Calculated properties

DFT-r2SCAN predicts that CaRu2Ga2 intermetallic (I4/mmm, #139) has a formation energy of -0.30 eV per atom.
DFT-r2SCAN predicts that TlCuFeSe2 (thallium copper iron selenide) (I-4m2, #119) has a formation energy of -0.35 eV per atom.
DFT-PBEsol gives HfIrSn (F-43m) a formation energy of -0.69 eV per atom.
r²SCAN+U gives RbFePdF6 (rubidium iron palladium fluoride) (F-43m, #216) a formation energy of -2.35 eV per atom.
DFT-PBE gives ScMg5Pt6Sn3 intermetallic (P3m1, #156) a formation energy of -0.78 eV per atom.
DFT-r2SCAN predicts that MgMn4CoNi4 intermetallic (Amm2, #38) has a formation energy of -0.25 eV per atom.
DFT-HSE06 gives TlScSe2 (thallium scandium selenide) (R-3m, #166) a formation energy of -1.42 eV per atom.
r²SCAN+rVV10 gives Cs3Ti2Cl9 (cesium titanium chloride) (P6_3/mmc, #194) a formation energy of -2.25 eV per atom.
DFT-r2SCAN gives CoNiAs2 (cobalt nickel arsenide) (P-3m1, #164) a formation energy of -0.22 eV per atom.
DFT-r2SCAN gives As4O5Se5Sr4 (C2, #5) a formation energy of -1.71 eV per atom.
DFT-r2SCAN predicts that ReSeTe (F-43m, #216) has a formation energy of -0.31 eV per atom.
DFT-r2SCAN gives Na2RhGeO6 (R3) a formation energy of -1.35 eV per atom.
As measured, PbTe (Fm-3m) has a formation enthalpy of -73.2 kJ/mol (B1, 298 K). DFT-PBE predicts that rocksalt PbTe (Fm-3m, #225) has a formation energy of -0.41 eV per atom.
DFT-r2SCAN predicts that La2Pd3Si5 (lanthanum palladium silicide) (Ibam, #72) has a formation energy of -0.87 eV per atom.
r²SCAN+U predicts that Mn2OF3 (Imma) has a formation energy of -2.64 eV per atom.
DFT-HSE06 predicts that LiGaSi2N4 (Pmn21) has a formation energy of -1.02 eV per atom.
DFT-r2SCAN predicts that Ta2NiP (Pmn21) has a formation energy of -0.73 eV per atom.
DFT-r2SCAN predicts that S4Sc2Zn thiospinel has a formation energy of -1.85 eV per atom.
DFT-PBE predicts that BiScF6 (bismuth scandium fluoride) (Imma, #74) has a formation energy of -3.16 eV per atom.
DFT-HSE06 gives CuBeN (copper beryllium nitride) (I4/mmm, #139) a formation energy of -0.35 eV per atom.
DFT-r2SCAN predicts that CaCe2Os3Si3 (calcium cerium osmium silicide) (P4/nmm, #129) has a formation energy of -0.64 eV per atom.
r²SCAN+U predicts that NaLiUF8 (sodium lithium uranium fluoride) (I-4, #82) has a formation energy of -3.31 eV per atom.
DFT-r2SCAN predicts that SrPd2Tl2 intermetallic (I4/mmm, #139) has a formation energy of -0.41 eV per atom.
DFT-r2SCAN predicts that KIn2Bi3 intermetallic (P-42_1m, #113) has a formation energy of -0.22 eV per atom.